DFT results

C2MgN2Se2 (space group P21/c) by DFT (r2SCAN) -> mh* (harmonic average over directions) 1.372 m₀
Hg3Bi2S2Cl8 (space group C2/m), +0.8% biaxial strain in the (100) plane by r2SCAN+D3(BJ) -> mh* (harmonic average over directions) 1.550 m₀, strain energy 0.396 meV per atom, ⟨σ∥⟩ (tension positive) 0.391 GPa
β-trilithium nitride, +1.5% shear strain between [11-20] and [1-100] by GLLB-SC -> mh* (harmonic average over directions) 1.302 m₀
Li3GaH6 (space group C2/m) by MS1 -> mh* (harmonic average over directions) 0.455 m₀